DFT results

Q: What does r2SCAN meta-GGA give for NiAs-type nickel bismuthide?
A: The bare plasma frequency ω_pl is 6.39 eV, the rms Fermi velocity ⟨v_F²⟩^(1/2) is 6.91 ×10⁵ m/s, the resistivity–mean free path product (ρλ) is 9.22 ×10⁻¹⁶ Ω m², the ω_p,min is 5.68 eV, the maximum plasma frequency is 6.72 eV and the ρ × λ (best axis) is 8.39 ×10⁻¹⁶ Ω m².

Q: What does r2SCAN meta-GGA give for VMn3Pd12 in P4/mmm?
A: The bare plasma frequency ω_pl is 4.02 eV, the rms Fermi velocity ⟨v_F²⟩^(1/2) is 3.36 ×10⁵ m/s, the resistivity–mean free path product (ρλ) is 12.5 ×10⁻¹⁶ Ω m², the ω_p,min is 3.26 eV, the maximum plasma frequency is 4.35 eV and the ρ × λ (best axis) is 10.5 ×10⁻¹⁶ Ω m².

Task: estimate the r2SCAN meta-GGA result for ScZr2InB in P4/mmm.
Answer: bare plasma frequency ω_pl 2.87 eV, rms Fermi velocity ⟨v_F²⟩^(1/2) 3.59 ×10⁵ m/s and resistivity–mean free path product (ρλ) 21.6 ×10⁻¹⁶ Ω m²

Q: What does r2SCAN meta-GGA give for Pd6SiAs2 in P-62m?
A: The bare plasma frequency ω_pl is 4.14 eV, the rms Fermi velocity ⟨v_F²⟩^(1/2) is 4.50 ×10⁵ m/s, the resistivity–mean free path product (ρλ) is 15.7 ×10⁻¹⁶ Ω m², the ω_p,min is 3.80 eV, the maximum plasma frequency is 4.30 eV and the ρ × λ (best axis) is 14.7 ×10⁻¹⁶ Ω m².

Q: What does r2SCAN meta-GGA give for Pd2AuGa in Fmmm?
A: The bare plasma frequency ω_pl is 2.96 eV, the rms Fermi velocity ⟨v_F²⟩^(1/2) is 6.09 ×10⁵ m/s, the resistivity–mean free path product (ρλ) is 35.8 ×10⁻¹⁶ Ω m², the ω_p,min is 2.46 eV, the maximum plasma frequency is 3.19 eV and the ρ × λ (best axis) is 30.3 ×10⁻¹⁶ Ω m².

Task: estimate the r2SCAN meta-GGA result for Ti2CuN in Cmcm.
Answer: bare plasma frequency ω_pl 3.25 eV, rms Fermi velocity ⟨v_F²⟩^(1/2) 3.36 ×10⁵ m/s, resistivity–mean free path product (ρλ) 16.4 ×10⁻¹⁶ Ω m², ω_p,min 2.57 eV, maximum plasma frequency 3.63 eV and ρ × λ (best axis) 13.3 ×10⁻¹⁶ Ω m²

Q: What does r2SCAN meta-GGA give for Mg3Hf2TaN6 in C2/m?
A: The bare plasma frequency ω_pl is 3.39 eV, the rms Fermi velocity ⟨v_F²⟩^(1/2) is 5.63 ×10⁵ m/s, the resistivity–mean free path product (ρλ) is 25.1 ×10⁻¹⁶ Ω m², the ω_p,min is 2.45 eV, the maximum plasma frequency is 4.28 eV and the ρ × λ (best axis) is 16.3 ×10⁻¹⁶ Ω m².

Task: estimate the r2SCAN meta-GGA result for CaNiGe in I4_1md.
Answer: bare plasma frequency ω_pl 3.05 eV, rms Fermi velocity ⟨v_F²⟩^(1/2) 3.64 ×10⁵ m/s, resistivity–mean free path product (ρλ) 23.0 ×10⁻¹⁶ Ω m², ω_p,min 2.90 eV, maximum plasma frequency 3.34 eV and ρ × λ (best axis) 21.7 ×10⁻¹⁶ Ω m²

Q: What does r2SCAN meta-GGA give for Pd12CuAu3 in P4/mmm?
A: The bare plasma frequency ω_pl is 5.45 eV, the rms Fermi velocity ⟨v_F²⟩^(1/2) is 4.20 ×10⁵ m/s, the resistivity–mean free path product (ρλ) is 8.90 ×10⁻¹⁶ Ω m², the ω_p,min is 5.19 eV, the maximum plasma frequency is 5.58 eV and the ρ × λ (best axis) is 8.51 ×10⁻¹⁶ Ω m².

Task: estimate the r2SCAN meta-GGA result for W2CoRh in P4/mmm.
Answer: bare plasma frequency ω_pl 5.86 eV, rms Fermi velocity ⟨v_F²⟩^(1/2) 6.32 ×10⁵ m/s, resistivity–mean free path product (ρλ) 9.67 ×10⁻¹⁶ Ω m², ω_p,min 4.34 eV, maximum plasma frequency 6.49 eV and ρ × λ (best axis) 8.22 ×10⁻¹⁶ Ω m²

Q: What does r2SCAN meta-GGA give for EuYRh2B2N2 in P4mm?
A: The bare plasma frequency ω_pl is 3.42 eV, the rms Fermi velocity ⟨v_F²⟩^(1/2) is 3.24 ×10⁵ m/s, the resistivity–mean free path product (ρλ) is 18.2 ×10⁻¹⁶ Ω m², the ω_p,min is 2.25 eV, the maximum plasma frequency is 3.87 eV and the ρ × λ (best axis) is 15.1 ×10⁻¹⁶ Ω m².

Task: estimate the r2SCAN meta-GGA result for Ba3Al2Ge4 in C2/m.
Answer: bare plasma frequency ω_pl 2.09 eV, rms Fermi velocity ⟨v_F²⟩^(1/2) 2.97 ×10⁵ m/s, resistivity–mean free path product (ρλ) 36.5 ×10⁻¹⁶ Ω m², ω_p,min 1.49 eV, maximum plasma frequency 2.36 eV and ρ × λ (best axis) 29.9 ×10⁻¹⁶ Ω m²